First-principles data

* Mo2Sb3 (space group C2/m), (100) surface, 11.8 Å film: r²SCAN surface energy γ 0.6 J m-2